DFT-r2SCAN predicts that an additional Cl atom in a-Ti35Si22N43 (mean over cells, at the highest saddle of the easiest endless path) (remark: a learned potential made the glass) has a distance from Cl to the nearest host atom of 2.39 Å and a coordination number of Cl of 8.